With HSE06, we obtain for Si(i) in sphalerite (ZnS) (remark: the guest may have taken a host atom's site; this charge state isn't settled) a nearest-neighbor Si-S distance (charge state +4) of 2.14 Å, a nearest-neighbor Si-S distance (charge state +2) of 2.19 Å and a nearest-neighbor Si-S distance (charge state -2) of 2.13 Å.